Q: What does LDA give for ScK3Cl6 [R-3]?
A: The lowest optical phonon at the zone centre (negative if imaginary) is 61.00 cm⁻¹.

Q: What does r2SCAN give for AuGeTe4 [C2/m] ((010) biaxial strain, ε = -1.2%)?
A: The lowest optical phonon at the zone centre (negative if imaginary) is -29.44 cm⁻¹.

Q: What does PBEsol give for Ir3VTi4 [I4/mmm]?
A: The lowest optical phonon at the zone centre (negative if imaginary) is 128.3 cm⁻¹, the resistivity from phonons at 300 K (in the basal plane) is 29.61 μΩ cm, the resistivity from phonons at 300 K (along c) is 41.50 μΩ cm, the electron-phonon coupling constant λ is 0.202 and the electrons' mean free path at 300 K is 9.517 nm.

Task: estimate the LDA result for Sn2Ge3Si3 [Cmm2].
Answer: lowest optical phonon at the zone centre (negative if imaginary) 65.91 cm⁻¹

Task: estimate the PET-MAD-S 1.6 (machine-learned potential) result for BaAsPN4 [Cc].
Answer: lowest optical phonon at the zone centre (negative if imaginary) 89.06 cm⁻¹

Task: estimate the r²SCAN+rVV10 result for 2H-MoTe2 (applied [11-20]–[0001] shear of +1.2%).
Answer: lowest optical phonon at the zone centre (negative if imaginary) 23.41 cm⁻¹

Task: estimate the PBEsol result for Sr2ThLi2Se5 [C2/m] (on the lattice of Sr2ThLi2S5).
Answer: lowest optical phonon at the zone centre (negative if imaginary) 65.03 cm⁻¹

Task: estimate the PET-MAD-S 1.6 (machine-learned potential) result for TiKFrCl6 [F-43m].
Answer: lowest optical phonon at the zone centre (negative if imaginary) 37.28 cm⁻¹

Task: estimate the PBEsol result for VTa2B4 [Immm].
Answer: lowest optical phonon at the zone centre (negative if imaginary) 156.7 cm⁻¹, electron-phonon coupling constant λ 0.352 and electrons' mean free path at 300 K 8.719 nm

Q: What does HSE06 give for FeB-type HfSi [Pnma] (+1.5% biaxial strain in the (100) plane)?
A: The lowest optical phonon at the zone centre (negative if imaginary) is 105.5 cm⁻¹.

Task: estimate the PBEsol result for Y3Fe2Zn [P4/mmm] (remark: doubtful: it relaxed to a cell whose proportions differ from the given one's by over 8%).
Answer: lowest optical phonon at the zone centre (negative if imaginary) 59.34 cm⁻¹

Q: What does HSE06 give for scheelite-type MoCaO4 [I41/a]?
A: The lowest optical phonon at the zone centre (negative if imaginary) is 114.5 cm⁻¹.

Task: estimate the rVV10 result for orthorhombic GeS [Pnma] (applied [010]–[100] shear of +4.5%).
Answer: lowest optical phonon at the zone centre (negative if imaginary) 45.35 cm⁻¹

Task: estimate the r2SCAN result for GaGd3C [Pm-3m].
Answer: lowest optical phonon at the zone centre (negative if imaginary) 53.81 cm⁻¹

Task: estimate the PET-MAD-S 1.6 (machine-learned potential) result for ZnHgCdTe3 [P3m1].
Answer: lowest optical phonon at the zone centre (negative if imaginary) 22.98 cm⁻¹, mean lattice thermal conductivity at 300 K 1.786 W/(m K), lattice thermal conductivity across the c axis at 300 K 2.071 W/(m K), lattice thermal conductivity along the c axis at 300 K 1.215 W/(m K) and mean lattice thermal conductivity at 300 K with a single isotope of each element 1.802 W/(m K)

Q: What does PET-OMat-S (machine-learned potential) give for Fe2CrCSn [P4/mmm] (+1.5% [001] uniaxial strain)?
A: The lowest optical phonon at the zone centre (negative if imaginary) is 99.36 cm⁻¹.

Q: What does r2SCAN give for CdZn2SSe2 [Cm] (+3% uniaxial strain along [100], other dimensions held)?
A: The lowest optical phonon at the zone centre (negative if imaginary) is 56.04 cm⁻¹, the mean electronic relative permittivity is 6.215 and the long-wavelength refractive index (mean over directions) is 2.493.

Q: What does HISS give for BeGaB [F-43m]?
A: The lowest optical phonon at the zone centre (negative if imaginary) is 420.1 cm⁻¹.

Q: What does GFN1-xTB (tight binding) give for NbS2 [R-3m] (at p = 0.5 GPa)?
A: The lowest optical phonon at the zone centre (negative if imaginary) is 160.9 cm⁻¹.

Q: What does PET-OMat-S (machine-learned potential) give for AlGaSrTe4 [P4/nbm]?
A: The lowest optical phonon at the zone centre (negative if imaginary) is 38.67 cm⁻¹.

Task: estimate the rev-vdW-DF2 result for Al3InAsSb3 [Amm2].
Answer: lowest optical phonon at the zone centre (negative if imaginary) 44.30 cm⁻¹

Task: estimate the PBEsol result for InGa2P2Sb [Imm2] (-2.25% uniaxial strain along [010]).
Answer: lowest optical phonon at the zone centre (negative if imaginary) 38.64 cm⁻¹

Task: estimate the HSE06 result for MgPt2Al [I4/mmm].
Answer: lowest optical phonon at the zone centre (negative if imaginary) 68.64 cm⁻¹

Task: estimate the r2SCAN result for SrPdAl3 [I4mm] (+1.12% shear strain between [001] and [110]).
Answer: lowest optical phonon at the zone centre (negative if imaginary) 105.9 cm⁻¹

Task: estimate the r2SCAN result for In2YRbBr6 [R3] (using the RbYIn2Cl6 cell parameters).
Answer: lowest optical phonon at the zone centre (negative if imaginary) 37.10 cm⁻¹, mean electronic relative permittivity 4.014 and long-wavelength refractive index (mean over directions) 2.004

Task: estimate the PET-MAD-S 1.6 (machine-learned potential) result for GaAgV [P4/nmm].
Answer: lowest optical phonon at the zone centre (negative if imaginary) 80.17 cm⁻¹

Task: estimate the PET-MAD-S 1.6 (machine-learned potential) result for GaScAg2Se2Te2 [C2].
Answer: lowest optical phonon at the zone centre (negative if imaginary) 26.47 cm⁻¹

Q: What does r2SCAN give for CsHO [Cmc21]?
A: The lowest optical phonon at the zone centre (negative if imaginary) is 53.72 cm⁻¹, the mean electronic relative permittivity is 2.770 and the long-wavelength refractive index (mean over directions) is 1.664.

Q: What does PBEsol give for Sn2Be2P3Sb [C2]?
A: The lowest optical phonon at the zone centre (negative if imaginary) is 80.88 cm⁻¹.

Q: What does PET-OMAD-S (machine-learned potential) give for PtMgZnSb [F-43m]?
A: The lowest optical phonon at the zone centre (negative if imaginary) is 46.87 cm⁻¹.

Task: estimate the PBEsol result for Hf8CuRuRh2 [I4/mmm].
Answer: lowest optical phonon at the zone centre (negative if imaginary) 56.66 cm⁻¹

Q: What does r²SCAN+D3(BJ) give for ScAs3S6 [R3m]?
A: The lowest optical phonon at the zone centre (negative if imaginary) is -40.85 cm⁻¹.